Simulation summary

We ran optB88-vdW//r²SCAN+rVV10 on the reaction InMe3 → InMe2* + Me* (InMe3 = trimethylindium) at a full inhibitor layer of butanethiol (bound by BuSH → C4H9S* + ½ H2; 5.6 per nm²), less one molecule per cell, on clean TiN(100) (1.78 nm² surface unit cell) (remark: not checked against measurements; from a constrained structure, not a true saddle; the inhibitors move aside, over an unknown barrier; the reference layer relaxed to a lower form; the top may be a constrained point on the way into the layer) and found that its transition-state energy (relative to the separated reactants) is 0.48 eV and its shift of the transition-state energy by the inhibitor (inhibited less uninhibited surface, each at its best site) is 1.15 eV.
We ran optB88-vdW//r²SCAN+rVV10 on the reaction Ru(tmm)(CO)3 → Ru(tmm)(CO)2* + CO* (Ru(tmm)(CO)3 = tricarbonyl(trimethylenemethane)ruthenium) on W(110), with half a layer of O in threefold hollows (2×1) (1.13 nm² cell) (remark: r2SCAN+rVV10 missed its lab check on barriers; a bond of the adsorbed molecule is much longer than in the gas; a lower path may exist; a lower, reacted state exists; the saddle may be that of another motion) and found that its activation barrier (from the adsorbed state) is 0.15 eV.
When the reaction O-H* + Cu(hfac)2 → O-Cu(hfac)* + Hhfac (Cu(hfac)2 = bis(hexafluoroacetylacetonato)copper) on methylated a-SiO2 representing SiOCH, with surface densities of 2.8 nm⁻² for Si-CH3 and 1.4 nm⁻² for OH (2.90 nm² surface unit cell) is calculated with r²SCAN+rVV10 (remark: not checked against measurements; one patch of a glass that a learned potential made; the slab may have a lower form), the reaction energy (from the separated reactants to the separated products) is 0.43 eV.
We ran r²SCAN+rVV10 on the reaction [C4H9S]* + MoCl5 → Cl* + [C4H9S]MoCl4 at a full inhibitor layer of butanethiol (bound by BuSH → C4H9S* + ½ H2; 6.5 per nm²), less one molecule per cell, on bare NiAl(110) (0.92 nm² cell) (remark: not checked against measurements; a lower path may exist; from a constrained structure, not a true saddle; the reference layer relaxed to a lower form; the top may be a constrained point on the way into the layer) and found that its transition-state energy (relative to the separated reactants) is -0.41 eV.
When the reaction Hf(NEtMe)4 → HfC12H32N4(H)* (in which the surface's O-H bond parts, with what it took from the surface in brackets; Hf(NEtMe)4 = tetrakis(ethylmethylamido)hafnium) at a full inhibitor layer of ethanol (bound by EtOH + OH* → C2H5O* + H2O; 5.9 per nm²), less one molecule per cell, on amorphous HfO2 with 6.7 OH per 100 Å² of surface (1.19 nm² periodic slab, gas held at 10 Pa) is calculated with transition-state theory on optB88-vdW//r²SCAN+rVV10 (remark: not checked against measurements; a product has no bond to the surface, and might desorb; an unconfirmed saddle; one patch of a glass that a learned potential made; with estimated vibrations), the log10 of the reverse rate constant in s⁻¹ (250 °C) is 12.7.
When the reaction C8H20NSi* → CH2* + C7H18NSi* at a full inhibitor layer of butyl(dimethylamino)dimethylsilane (bound by SiMe2(nBu)(NMe2) → SiC8H20N* + ½ H2; 1.9 per nm²) on clean (0001) surface of ruthenium (1.57 nm² surface unit cell) is calculated with rev-vdW-DF2//r²SCAN+rVV10 (remark: r2SCAN+rVV10 missed its lab check on layers' densities and losses), the activation barrier is 0.26 eV.
We ran HSE06-D3(BJ)//r²SCAN+rVV10 on the reaction Si-H* + Hf(MeCp)2Me(OMe) → Si-OMe* + HfH(MeCp)2Me (Hf(MeCp)2Me(OMe) = methoxo(methyl)bis(methylcyclopentadienyl)hafnium) on 4H-SiC(0001), with one H on each top Si atom (0.98 nm² cell) (remark: r2SCAN+rVV10 missed its lab check on barriers; a lower path may exist; on the hexagonally stacked one of this polytype's two terraces) and found that its activation barrier (from the adsorbed state) is 2.43 eV and its transition-state energy (relative to the separated reactants) is 1.61 eV.
We ran transition-state theory on HSE06-D3(BJ)//r²SCAN+rVV10 on the reaction [C6H6N]* + Ru(EtCp)2 → EtCp* + [C6H6N]Ru(EtCp) (Ru(EtCp)2 = bis(ethylcyclopentadienyl)ruthenium) at a full inhibitor layer of aniline (bound by aniline + OH* → C6H6N* + H2O; 3.3 per nm²) on hydroxylated hexagonal La2O3(0001) (10.0 OH/nm²) (1.20 nm² periodic slab, gas held at 10 Pa) (remark: not checked against measurements; from a constrained structure, not a true saddle; the final products' energy is unknown; the slab has a lower form; the surface has many forms, and lower ones may exist; with estimated vibrations) and found that its log10 of the net rate per site in s⁻¹, ignoring competing reactions (150 °C) is -63.1, its log10 of the net rate per site in s⁻¹, ignoring competing reactions (250 °C) is -51.3 and its log10 of the net rate per site in s⁻¹, ignoring competing reactions (350 °C) is -43.3.
We ran transition-state theory on rev-vdW-DF2//r²SCAN+rVV10 on H2 adsorbed on a full inhibitor layer of aniline (bound by aniline + OH* → C6H6N* + H2O; 2.7 per nm²) on amorphous MoO3 with 4.1 OH per nm² (a model of molybdenum's native oxide) (1.46 nm² cell) (remark: r2SCAN+rVV10 missed its lab check on layers' densities and losses; one patch of a glass that a learned potential made) and found that its log10 of the rate constant of molecular desorption in s⁻¹ (150 °C) is 12.4, its log10 of the rate constant of molecular desorption in s⁻¹ (250 °C) is 12.4, its log10 of the rate constant of molecular desorption in s⁻¹ (350 °C) is 12.3 and its log10 of the rate constant of molecular desorption in s⁻¹ (450 °C) is 12.2.
We ran RPBE//r²SCAN+rVV10 on the reaction Ru(chd)(CO)3 → Ru(CO)3* + chd* (Ru(chd)(CO)3 = tricarbonyl(1,3-cyclohexadiene)ruthenium) on disordered RuO2 on Ru(0001) with an OH density of 3.8 nm⁻² (ruthenium native-oxide model) (1.57 nm² surface unit cell) (remark: not checked against measurements; its electronic state is in doubt; one patch of a glass that a learned potential made) and found that its reaction energy (from the separated reactants to the adsorbed products) is 1.49 eV.
We ran transition-state theory on r²SCAN+rVV10 on the reaction MoF6 → MoF4* + F* + F* at a full inhibitor layer of butanal (bound by butanal → C4H7O* + ½ H2; 5.9 per nm²), less one molecule per cell, on clean (110) surface of molybdenum (1.54 nm² periodic slab, gas held at 10 Pa) (remark: not checked against measurements; from a constrained structure, not a true saddle; the adsorbed precursor is ionized, so this holds only at about one per cell; the inhibitors move aside, over an unknown barrier; the rate leaves out the wait in a deeper state, so may be far too fast; the top may be a constrained point on the way into the layer; with estimated vibrations) and found that its Arrhenius activation energy of the reaction from the adsorbed state (400 °C) is 0.47 eV, its log10 of the prefactor of the reaction from the adsorbed state in s⁻¹ (400 °C) is 12.2 and its log10 of the rate constant of the reaction from the adsorbed state in s⁻¹ (400 °C) is 8.6.
We ran transition-state theory on r²SCAN+rVV10 on the reaction Ru(cymene)(chd·H)* + H2 → RuH(cymene)(chd·H)* + H* (with that H on an atom that held the fragment) on amorphous Si3N4 with 4.3 NH2 and 4.3 NH per nm², carrying the product of N-H* + Ru(cymene)(chd) → N-Ru(cymene)(chd·H)* (1.16 nm² periodic slab, gas held at 10 Pa) (remark: not checked against measurements; a lower path may exist; its edge-sharing tetrahedra may be unusually reactive; one patch of a glass that a learned potential made; the reference surface relaxed to a lower form; the slab has a lower form; the surface rearranged as it relaxed; with estimated vibrations) and found that its log10 of the prefactor of the reaction from the adsorbed state in s⁻¹ (250 °C) is 11.5 and its log10 of the rate constant of the reaction from the adsorbed state in s⁻¹ (250 °C) is 2.1.
We ran r²SCAN+rVV10 on Mo(CO)6 adsorbed on Co(0001) with 1 ML of H in fcc hollow sites (0.84 nm² surface unit cell) (remark: not checked against measurements) and found that its molecular adsorption energy (negative if bound) is -0.46 eV.
We ran transition-state theory on rev-vdW-DF2//r²SCAN+rVV10 on the reaction O-H* + HfCp2Me2 → O-Hf(C5H5)Me2* + CpH (HfCp2Me2 = bis(cyclopentadienyl)dimethylhafnium) on wurtzite CoO(0001) with 5.7 bridging OH per nm² (a model of native cobalt oxide) (1.40 nm² periodic slab, gas held at 10 Pa) (remark: this method missed its lab check on sticking probabilities; a lower path may exist; this method nearly closes the oxide's gap; with estimated vibrations) and found that its log10 of the net rate per site in s⁻¹, ignoring competing reactions (150 °C) is -6.5, its log10 of the net rate per site in s⁻¹, ignoring competing reactions (250 °C) is -5.5, its log10 of the net rate per site in s⁻¹, ignoring competing reactions (350 °C) is -4.8 and its log10 of the net rate per site in s⁻¹, ignoring competing reactions (450 °C) is -4.3.
We ran transition-state theory on optB88-vdW//r²SCAN+rVV10 on the reaction MoO2(acac)* + H2 → (MoO2(acac)·H2)* (with its H-H bond parted) on amorphous WO3 with 4.1 OH per nm² (a model of tungsten's native oxide), carrying the product of MoO2(acac)2 → MoO2(acac)* + acac* (1.46 nm² periodic slab, gas held at 10 Pa) (remark: not checked against measurements; a spin crossing wasn't calculated; one patch of a glass that a learned potential made; other bonds change too; the path was followed in a higher electronic state; the precursor's own reaction is doubtful; with estimated vibrations) and found that its log10 of the net rate per site in s⁻¹, ignoring competing reactions (150 °C) is -16.8, its log10 of the net rate per site in s⁻¹, ignoring competing reactions (250 °C) is -13.3, its log10 of the net rate per site in s⁻¹, ignoring competing reactions (350 °C) is -12.5 and its log10 of the net rate per site in s⁻¹, ignoring competing reactions (450 °C) is -12.3.
When the reaction Ru(EtCp)(dmpd) → C14H19Ru* + H* (by C-H scission; Ru(EtCp)(dmpd) = (2,4-dimethylpentadienyl)(ethylcyclopentadienyl)ruthenium) at a full inhibitor layer of butanethiol (bound by BuSH → C4H9S* + ½ H2; 6.1 per nm²) on clean (111) surface of copper (1.48 nm² periodic slab, gas held at 10 Pa) is calculated with transition-state theory on optB88-vdW//r²SCAN+rVV10 (remark: not checked against measurements; a surface atom is drawn up, over an unknown barrier; from a constrained structure, not a true saddle; includes a rearrangement of the surface; the final products' energy is unknown; the inhibitors move aside, over an unknown barrier; with estimated vibrations), the log10 of the net rate per site in s⁻¹, ignoring competing reactions (150 °C) is -38.3, the log10 of the net rate per site in s⁻¹, ignoring competing reactions (250 °C) is -31.2 and the log10 of the net rate per site in s⁻¹, ignoring competing reactions (350 °C) is -26.3.